Simulation summary

diffusion of the pair of substitutional S and a vacancy on Si sites along the coherent interface of C54 TiSi2(001) with O-terminated α-quartz SiO2(0001), matched at 1:1 surface cells, rotated by 0.1°, SiO2 strained by -2.9% and -3.4%, with a the shortest axis and c the longest | DFT (PBEsol) (remark: the same calculation in r2SCAN missed its lab check; an idealized interface) | E_segr vs the same defect in bulk TiSi₂ (<0 = bound): -2.76 eV
antipolar Pbca-ZrO₂ with 6.25% of the host cations replaced by calcium and 3.12% of the oxygen sites left vacant to compensate, +2% biaxial strain relative to the polar phase's (111) plane, lowest-energy orientation for this phase, one Zr₃₀Ca₂O₆₂ SQS cell | DFT (PBEsol) (remark: not checked against measurements) | ΔE relative to the m-phase film: -17.3 meV per formula unit
SiH₄ adsorbate on Si-terminated NbSi₂(101̄2) bearing 16.9 Nb atoms nm⁻², periodic surface cell of 1.53 square nanometres | r2SCAN+rVV10//rev-vdW-DF2 (remark: the same calculation in rev-vdW-DF2 missed its lab check on clean surfaces; the surface itself rearranges; the layer rearranges into a lower form than its reference; an adsorbed state may be short-lived; it may split as it lands; the layer is metastable) | adsorption energy E_ads (negative = bound): -2.56 eV
LaAlO₃ glass, reaction Al-O + CH3OH → Al-OCH3 + H-O of one molecule with one Al-O bond, minimum over the sampled bonds of this type | PBE0-D3(BJ) on r2SCAN+rVV10 geometries (remark: the same calculation in r2SCAN+rVV10 missed its lab check on reaction energies; a learned potential made the glass; the search is unsure in glasses with a metal; the attacked bond doesn't fully break) | energy of reaction from the separated gas molecule and glass, negative when energetically favored: -0.61 eV
Ag substituting for one Ti atom at a depth of 0.4 Å in Si/Ti-terminated TiSi(210), lattice parameters b < c < a | RPBE on rescaled rev-vdW-DF2 geometries (remark: the same calculation in rev-vdW-DF2 missed its lab check on pure metals) | formation energy of substitutional Ag on the Ti site (referenced to the elemental solids): 1.42 eV | impurity segregation energy, E(this site) − E(same site type 5.1 Å deep): -1.79 eV
MgZn3Se4 in P-43m, B on Zn's site, an ordered alloy | hybrid DFT (HSE06) (remark: this method missed its lab check) | maximum stable charge state, q_max: 1 e | lowest value of q among the stable charge states: 0.00 e
an O vacancy in amorphous In-Ga-Zn oxide (In:Ga:Zn = 2:1:1), mean over sites | HISS + transition-state theory with r2SCAN prefactors (remark: a learned potential made the glass; not checked against measurements; leaves out hops that are too fast for the theory, which lowers the mean) | log10 rate constant (s⁻¹) at 250 °C for the lowest-barrier vacancy migration step, q = +2: 6.2 | log10 rate constant (s⁻¹) at 400 °C for the lowest-barrier vacancy migration step, q = +2: 7.7
diamond (C), substitutional gold dopant (AuC), charge -2, spin 1/2, about Cs symmetry, nucleus: C with 4 C at 1.49 to 1.57 Å, 1.49 Å from the atom with the most spin, mean of 2 alike | r2SCAN on HSE06 geometries (remark: in a test radical the isotropic part was over 25% off the all-electron value) | isotropic ¹³C hyperfine coupling constant: -18.2 MHz | dipolar ¹³C hyperfine coupling constant T (A∥ = a_iso + 2T): -0.44 MHz
the gas-phase insertion RhH(CO)4 + SiHCl → Rh(SiH2Cl)(CO)4 | PW6B95-D3(BJ)//ωB97X-D3(BJ) (remark: the same calculation in ωB97M-V missed its lab check on activation energies) | ΔH‡(298 K) relative to separated reactants on the singlet surface: -31.0 kJ mol⁻¹
bare Au(111), etch step SF6(g) → F (on 2 Au) + SF5 (on 2 Au), where the SF5 is held only through its F, with no bond from its S to the surface (SF6 breaking its S-F bond), 1.16 nm² cell | r2SCAN+rVV10 (remark: not checked against measurements; a higher saddle may lie on the way; the saddle covers only a later part of the step; the saddle may be that of another motion) | Ea from the adsorbed state: 0.52 eV | transition state energy with respect to the separated reactants: 0.23 eV | overall barrier height, max(Ej − Ei) for state j after state i: 0.52 eV
rutile GeO2 in P42/mnm, Os on Ge's site, charge +1, spin 3/2, about D2h symmetry, nucleus: O with 2 Ge at 1.89 Å and 1 Os at 1.94 Å, 1.94 Å from the atom with the most spin, mean of 2 alike | r2SCAN on HSE06 geometries (remark: the ground state is unsure) | e²qQ/h for ¹⁷O: 6.95 MHz | Voronoi spin population of the atom: 0.111 electrons
amorphous indium gallium zinc oxide with an atomic ratio of In:Ga:Zn = 1:4:1, Ga atom (bonded to 5 O; 3.16 Å from the defect) at interstitial H (charge -1; as H on metal; nearest metals Ga at 1.6 Å, Zn at 2.4 Å, Ga at 2.8 Å, Zn at 2.9 Å and Ga at 3.0 Å) | LAK on r2SCAN geometries (remark: such values missed their lab check; a learned potential made the glass; usually not the lowest form at this charge) | ⁷¹Ga NMR quadrupolar coupling parameter C_Q: -19.0 MHz
the gas-phase protolysis InCl2F + HF → InClF2 + HCl | PW6B95-D3(BJ)//ωB97X-D3(BJ) | reaction enthalpy ΔHr (298 K): 58.3 kJ mol⁻¹
cubic CTi in No. 225, vacancy-assisted palladium migration, replacing carbon, with a carbon-site vacancy as its partner | PBEsol on r2SCAN geometries (remark: not checked against measurements; activation energies built on it missed their lab check) | Em (3D): 2.66 eV | maximum saddle-point energy of the dopant-moving jumps, with the lowest dopant–vacancy pair as zero: 0.82 eV
layer of chemisorbed atomic nitrogen on stepped Ru(101̄5), N areal density 9.9 atoms nm⁻² | r2SCAN+rVV10 on rescaled rev-vdW-DF2 geometries (remark: the same calculation in rev-vdW-DF2 missed its lab check on pure metals; metastable, as a structure with two adatoms bonded lies lower) | average adsorption energy per N atom relative to NH₃(g) − 3/2 H₂(g), negative if exothermic: 0.37 eV
bare NiSi(010), in the setting Pnma, whose b is the shortest axis, C atom (bonded to N and 3 C; C-N 1.49 Å, C-C 1.53 Å) of intact adsorbed SiH2(NHtBu)2, coverage 0.44 per nm² | r2SCAN ΔSCF on r2SCAN+rVV10 geometries (remark: not checked against measurements; the thin slab distorts; the surface is metastable, as it has a lower form) | core-level C 1s binding-energy shift (relative to C bonded to N and 3 C in gaseous SiH2(NHtBu)2, after adding the adsorbate-free surface's work function): -0.17 eV | initial-state part of the C 1s shift (relative to C bonded to N and 3 C in gaseous SiH2(NHtBu)2, after adding the adsorbate-free surface's work function): 1.24 eV | final-state (screening) part of the C 1s shift (relative to C bonded to N and 3 C in gaseous SiH2(NHtBu)2, after adding the adsorbate-free surface's work function): -1.41 eV